Computed values

GaInCu₂Se₄ [I4̄] by r2SCAN => volume 23.1 Å³/atom
orthorhombic perovskite TiBaO₃, Hᵢ by the study of a defect (r2SCAN, against HSE06's band edges, with one trapped carrier's self-interaction removed) => defect's formation energy in mid-gap, under the growth that favours it 0.48 eV
Zr3AlO [Cmcm], (010) surface by r2SCAN+rVV10 => work function 3.52 eV
Li4Mn2(PO4)3 [P-1] by r2SCAN+U => magnetic moment 0.00 μB/atom
hexagonal PdTe by LDA => magnetic moment 0.00 μB/atom
Al₄Ru₃Li [Pmmm] by r2SCAN => bulk modulus 167 GPa
BeCd₃Se₄ [I4̄2m] by r2SCAN => volume 25.3 Å³/atom
Al₄Ga₂O₉ [P3̄c1], (112̄2) surface plane by r2SCAN => surface energy 1.89 J/m2